{"compound": "Cu2Ti3", "space_group": "I4/mmm, No. 139", "method": "PET-OMat-S (machine-learned potential)", "average volume per atom [Å³/atom]": 15}